First-principles data

At the TASK level, Al2MgTe4 in I-4 shows a TASK-calculated energy separation between the lowest direct gap and the fundamental gap of 0.01 eV.
According to TASK, NbSnO4 in Cm has a TASK-calculated energy separation between the lowest direct gap and the fundamental gap of 0.34 eV.
According to TASK, potassium metatitanate in Cmcm has a TASK-calculated energy separation between the lowest direct gap and the fundamental gap of 0.00 eV.
At the TASK level, In2GeS in I-42d shows a TASK-calculated energy separation between the lowest direct gap and the fundamental gap of 0.00 eV.
According to TASK, MgCaBaAs2 in Cmc2_1 has a TASK-calculated energy separation between the lowest direct gap and the fundamental gap of 0.18 eV.
According to TASK, chalcopyrite SnBeP2 has a TASK-calculated energy separation between the lowest direct gap and the fundamental gap of 0.21 eV.
According to TASK, rubidium polyphosphate in P2_1/c has a TASK-calculated energy separation between the lowest direct gap and the fundamental gap of 0.00 eV.
At the TASK level, zinc-blende GeC in F-43m shows a TASK-calculated energy separation between the lowest direct gap and the fundamental gap of 1.85 eV.
According to TASK, ordered Mg0.2Zn0.8S in Cmc2_1 has a TASK-calculated energy separation between the lowest direct gap and the fundamental gap of 0.00 eV.
According to TASK, InCuSeS in I2_12_12_1 has a TASK-calculated energy separation between the lowest direct gap and the fundamental gap of 0.00 eV.
At the TASK level, W2Sr5N7 in P-1 shows a TASK-calculated energy separation between the lowest direct gap and the fundamental gap of 0.00 eV.
At the TASK level, AlCuSeS in I2_12_12_1 shows a TASK-calculated energy separation between the lowest direct gap and the fundamental gap of 0.02 eV.
According to TASK, ordered In0.75Al0.25N in Cm has a TASK-calculated energy separation between the lowest direct gap and the fundamental gap of 0.00 eV.
At the TASK level, TaCuK2Se4 in Fddd shows a TASK-calculated energy separation between the lowest direct gap and the fundamental gap of 0.09 eV.
According to TASK, β-gallium monosulfide has a TASK-calculated energy separation between the lowest direct gap and the fundamental gap of 0.50 eV.
According to TASK, Ag2ZnSnS4 in I-4 has a TASK-calculated energy separation between the lowest direct gap and the fundamental gap of 0.00 eV.
According to TASK, Al3CuP2Te2 in P-4m2 has a TASK-calculated energy separation between the lowest direct gap and the fundamental gap of 0.03 eV.
At the TASK level, BaZnO2 in P3121 shows a TASK-calculated energy separation between the lowest direct gap and the fundamental gap of 0.02 eV.
According to TASK, zincblende zinc monoxide has a TASK-calculated energy separation between the lowest direct gap and the fundamental gap of 0.00 eV.
At the TASK level, samarium oxysulfide in P-3m1 (remark: 4f levels left out) shows a TASK-calculated energy separation between the lowest direct gap and the fundamental gap of 0.68 eV.
At the TASK level, AlCdAsSe in R3m shows a TASK-calculated energy separation between the lowest direct gap and the fundamental gap of 0.00 eV.
At the TASK level, Zn2MgSe3 in Cc shows a TASK-calculated energy separation between the lowest direct gap and the fundamental gap of 0.00 eV.
At the TASK level, AuInSe2 in I-42m shows a TASK-calculated energy separation between the lowest direct gap and the fundamental gap of 0.16 eV.
According to TASK, In2Sr3P4 in Pnnm has a TASK-calculated energy separation between the lowest direct gap and the fundamental gap of 0.00 eV.